tetragonal AgCuCl2 (P-4m2, no. 115), at 2 GPa
functional: GFN1-xTB (tight binding)
remark: doubtful: it relaxed to a cell whose proportions differ from the given one's by over 8%
softest optical mode frequency at q = 0 (negative if unstable): 51.42 cm^-1

tetragonal Ag2Ta (I4/mmm, no. 139), at 9 GPa
functional: PBEsol
unit-cell edge length a: 2.774 Å
lattice parameter c: 12.43 Å
mass density: 13.77 g/cm3
average distance from each atom to its closest neighbor: 2.774 Å
average of the 12 shortest interatomic distances from the Ta site: 2.833 Å